Computed values

silver hexathiohypodiphosphate (Ag2PS3) [P2_1/c] by r2SCAN meta-GGA => avg. Bader charge (Ag) 0.46 e, avg. Bader charge (P) 1.24 e, avg. Bader charge (S) -0.72 e
LiFe(SO4)(OH) [P2_1/c] by r2SCAN+U => avg. Bader charge (Li) 0.91 e, avg. Bader charge (Fe) 1.52 e, avg. Bader charge (H) 0.61 e, avg. Bader charge (S) 4.09 e, avg. Bader charge (O) -1.43 e